{"compound": "Sm2H4S", "space_group": "R-3m", "method": "DFT (r2SCAN)", "energy separation ΔE to the next valence band [eV]": 1.79}